Within r²SCAN, initial state alone, TiW2O5(PO4)2 (P21) (element: W) is found to have a mean initial-state E<sub>B</sub>(W 4f7/2) of 32.88 eV and a maximum W 4f7/2 BE difference between sites (initial-state estimate) of 2.34 eV.